First-principles data

[r²SCAN + SOC] LiYSe2 in R-3m: undoped Seebeck coefficient at 900 K in the density-of-states scattering model = -426 μV/K
[r²SCAN + SOC] ScPSe2S2 in P-1: undoped Seebeck coefficient at 900 K in the density-of-states scattering model = -805 μV/K